Formula; Symmetry; Theory; Result
Ti3Si5O16; P1; r²SCANh; ΔHf -3.1 eV atom⁻¹
CsMg4As3; P4/mmm; HSE06; calculated band gap Eg 1.8 eV